First-principles data

## TiMo5IrAg in Pmm2, cadmium-on-silver substitution (Cd_Ag), 1 of 4 replaced
r2SCAN+SOC results
substitution energy: -0.16 eV

## ScZnGaO4 in R3m, nitrogen-on-oxygen substitution (N_O) (next to 3 Sc and 1 Zn), 1 of 16 replaced
r²SCAN results
substitution energy: 5.72 eV

## MoCr2 in Fd-3m, vanadium-on-chromium substitution, 1 of 16 replaced
GGA-PBEsol results
substitution energy: -0.11 eV

## NiAl3 in Pnma, As substituting for Al (3-fold site), 1 in 24
optB88-vdW results
remark: doubtful: it includes the strain energy of another functional's geometry
substitution energy: 0.87 eV

## Zr2Ti2GeSi in P4mm, Ga substituting for Si, 1 in 4
HSE results
substitution energy: 1.11 eV

## trirutile MgBi2O6, zinc-on-bismuth substitution (Zn_Bi), 1 of 8 replaced
r²SCAN results
substitution energy: 4.16 eV

## alpha-quartz SiO2 in P3221, Pb substituting for Si, 1 in 9
LAK results
remark: doubtful: it includes the strain energy of another functional's geometry
substitution energy: 7.94 eV

## K2TlAsCl6 in R3, Rb substituting for K (site 1 of 2), 1 in 6
PET-OMat-S (machine-learned potential) results
substitution energy: -0.01 eV

## ordered Hf0.375Zr0.625N in R-3m, titanium-on-zirconium substitution (Ti_Zr) (site 3 of 3), 1 of 10 replaced
GGA-PBEsol results
substitution energy: 0.41 eV

## SrZnC2N4 in P21/m, Si substituting for C (site 1 of 2), 1 in 8
r²SCAN results
substitution energy: 1.85 eV

## NbAu2 in I4/mmm, zirconium-on-niobium substitution (Zr_Nb), 1 of 9 replaced
r²SCAN results
substitution energy: -1.08 eV

## benitoite-type BaSi4O9, bromine-on-oxygen substitution (Br_O) (2-fold site), 1 of 18 replaced
PBEsol+D3(BJ) results
remark: doubtful: it includes the strain energy of another functional's geometry
substitution energy: 6.68 eV

## Li7TaO6 in R3, aluminum-on-lithium substitution (Al_Li) (site 1 of 3), 1 of 14 replaced
GGA-PBEsol results
substitution energy: 3.22 eV

## ordered Sr0.75Ca0.25O in Pm-3m, nitrogen-on-oxygen substitution (N_O) (next to 6 Sr), 1 of 16 replaced
GGA-PBEsol results
substitution energy: 5.74 eV

## RuAl2 in I4/mmm, Re substituting for Al, 1 in 18
GGA-PBEsol results
substitution energy: 2.13 eV

## wurtz-kesterite Li2CoSnS4, bismuth-on-cobalt substitution (Bi_Co), 1 of 4 replaced
HSE results
substitution energy: 3.05 eV

## In3AlP4 in I-42m, Zn substituting for In (site 1 of 2), 1 in 12
HSE results
remark: doubtful: it includes the strain energy of another functional's geometry
substitution energy: 1.17 eV

## La2PtPd3Al4 in P-4m2, nickel-on-aluminum substitution (Ni_Al) (site 2 of 3), 1 of 16 replaced
HSE results
remark: doubtful: it includes the strain energy of another functional's geometry
substitution energy: 1.53 eV

## Si6C5Ge in C222, P substituting for C (site 3 of 3), 1 in 20
r²SCAN results
substitution energy: 0.84 eV

## ordered GaSe0.25S0.75 in P-6m2, silicon-on-gallium substitution (Si_Ga) (site 3 of 4), 1 of 32 replaced
HSE06+D3(BJ) results
remark: doubtful: it includes the strain energy of another functional's geometry
substitution energy: 2.02 eV

## β-Mn3Al9Si, silver-on-manganese substitution (Ag_Mn), 1 of 6 replaced
GGA-PBEsol results
remark: doubtful
substitution energy: 1.74 eV

## AgAlSiSe4 in I-4, mercury-on-silver substitution (Hg_Ag), 1 of 5 replaced
GGA-PBEsol results
substitution energy: 1.15 eV

## Hf3Se in Cmcm, niobium-on-hafnium substitution (Nb_Hf) (15-fold site), 1 of 18 replaced
r²SCAN results
substitution energy: 0.77 eV

## TiNbWO8 in Amm2, Ta substituting for Nb, 1 in 4
HSE results
substitution energy: -0.77 eV